Calculated properties

## V4Mo3Co (P4/mmm)
PET-OMat-S (machine-learned potential) results
formation energy: -0.09 eV/atom

## NaLi2Rh3S6 (R-3), +1.6% uniaxial strain along [0001], other dimensions held
mTASK results
hole mass (harmonic mean over directions): 1.238 m_e